First-principles data

Rh/O/Rh sandwich with fcc (111) leads and an O coverage of 3.6 atoms/nm², listed from the bottom up, close-packed rows parallel, the two leads aligned / r2SCAN meta-GGA (remark: an idealized interface) / σ_Bader(O) -2.8 e/nm²
the B20 CoSi(001) / 28.6 O atoms per nm² / B20 CoSi(001) junction, listed from the bottom up, close-packed rows parallel / r2SCAN meta-GGA (remark: an idealized interface; a lower structure may exist) / σ_Bader(O) -48.1 e/nm²
O-decorated interface (14.3 O/nm²) between two Si-terminated fluorite NiSi2(111) crystals, listed from the bottom up, close-packed rows parallel, the two leads aligned / r2SCAN meta-GGA (remark: an idealized interface; a lower structure may exist) / σ_Bader(O) -24.2 e/nm²
O-decorated interface (27.8 O/nm²) between two Si-terminated fluorite CoSi2(111) crystals, listed from the bottom up, close-packed rows parallel, the two leads aligned / r2SCAN meta-GGA (remark: an idealized interface; a lower structure may exist) / σ_Bader(O) -46.7 e/nm²
the C54 TiSi2(001) / 28.8 O atoms per nm² / C54 TiSi2(001) junction, listed from the bottom up, close-packed rows parallel, with a the shortest axis and c the longest / r2SCAN meta-GGA (remark: an idealized interface; a lower structure may exist) / σ_Bader(O) -45.5 e/nm²
W-W contact between bcc (110) faces with interfacial O at 28.2 at/nm², listed from the bottom up, close-packed rows parallel / r2SCAN meta-GGA (remark: an idealized interface; a lower structure may exist) / σ_Bader(O) -30.4 e/nm²